When Ge-O bond breaking by H3PO4(aq) in GeO2 modeled as a Ge(OGeH3)(OH)2-OGeH3 cluster (3 additional explicit H₂O, etchant at 1 mol L⁻¹, associative reaction path) is calculated with ωB97M-V/C-PCM//B3LYP-D4 (remark: this method missed its lab check; the change with temperature is unreliable), the common logarithm of the transition-state theory (TST) rate per bond per second in 1 molar etchant at 80 °C is 7.3 and the common logarithm of the transition-state theory (TST) rate per bond per second in 1 molar etchant at 160 °C is 6.2.
We ran LC-ωPBE-D3(BJ)/SMD//B3LYP-D4 on the wet-etch step in which aqueous F⁻ breaks the Ga-N bond of the GaN cluster model GaF2(H2O)-NHGa(OH)2(H2O) (pathway with the entering group first bound to the metal, at 1 M etchant with 3 more explicit waters) (remark: this method missed its lab check; the change with temperature is unreliable; the metal has fewer neighbors than in many solids, so may react far more easily than its film; the metal may hold too few waters; ωB97M-V's barriers on metals are below measured ones; forms with a further bridge, which can be much lower, were left out) and found that its common logarithm of the transition-state theory (TST) rate per bond per second in 1 molar etchant at 80 °C is 2.7.
When the aqueous cleavage of the Si-Si bond of SiH(SiH3)2-SiH3 (a cluster model of silicon) by HF (no further explicit waters, etchant at 1 mol/L, direct path with no adduct) is calculated with r²SCAN-D4/SMD//B3LYP-D4 (remark: this method missed its lab check; the change with temperature is unreliable), the common logarithm of the transition-state theory (TST) rate per bond per second in 1 molar etchant at 80 °C is -14.1.
When the aqueous cleavage of the Si-H bond of Si-H at a corner of a ten-atom cage cut from silicon and capped with H, as on a (111) face (a cluster model of silicon) by water (helped by H3PO4) (3 further explicit waters, etchant at 1 mol/L, associative path) is calculated with LC-ωPBE-D3(BJ)/SMD//B3LYP-D4 (remark: this method missed its lab check; the change with temperature is unreliable), the common logarithm of the transition-state theory (TST) rate per bond per second in 1 molar etchant at 80 °C is -12.9 and the common logarithm of the transition-state theory (TST) rate per bond per second in 1 molar etchant at 160 °C is -10.2.
When GeH(OH)2-GeH3 + H2O + H3O⁺ in water, Ge-Ge bond cleavage by acid hydrolysis (cluster model of germanium) (3 more waters included explicitly, 1 mol dm⁻³ etchant, proceeds directly with no adduct) is calculated with PBE0-D3(BJ)/SMD//B3LYP-D4 (remark: this method missed its lab check; the change with temperature is unreliable; probably too high, as the hydronium must stay beside the bond; ωB97M-V's barriers for Ge and SiGe are far above those from measured etch rates), the common logarithm of the transition-state theory (TST) rate per bond per second in 1 molar etchant at 80 °C is -16.7 and the common logarithm of the transition-state theory (TST) rate per bond per second in 1 molar etchant at 160 °C is -13.3.
When the aqueous oxidation of the Si-Si bond of SiH(OSiH3)(SiH3)-SiH3 (a cluster model of silicon's native oxide) by H2SO5 (nonconcerted oxidation, 3 additional explicit H₂O, 1 M preformed etchant complex) is calculated with LC-ωPBE-D3(BJ)/SMD//B3LYP-D4 (remark: this method missed its lab check; the change with temperature is unreliable), the log₁₀(k_TST/s⁻¹) per bond (80 °C, [preassociated etchant] = 1 M) is -6.7 and the log₁₀(k_TST/s⁻¹) per bond (130 °C, [preassociated etchant] = 1 M) is -5.4.
When the aqueous HO2⁻ oxidation of Si-C in Si(OSiH3)2(OH)-CH3, a cluster model for low-k organosilicate glass (stepwise oxidation mechanism, 3 additional explicit waters, etchant concentration 1 mol/L) is calculated with LC-ωPBE-D3(BJ)/SMD//B3LYP-D4 (remark: this method missed its lab check; the change with temperature is unreliable), the common logarithm of the transition-state theory (TST) rate per bond per second in 1 molar etchant at 80 °C is -11.5.
When the aqueous oxidation of the Si-Si bond of SiH(OH)-Si on an edge of a ten-atom cage cut from silicon and capped with H, as on a (100) face (a cluster model of silicon) by H2O2 with NH3 (3 further explicit waters, etchant at 1 mol/L, its parts already together, multistep oxidation) is calculated with ωB97M-V/C-PCM//B3LYP-D4 (remark: this method missed its lab check; the change with temperature is unreliable), the log₁₀(k_TST/s⁻¹) per bond (80 °C, [preassociated etchant] = 1 M) is 2.8.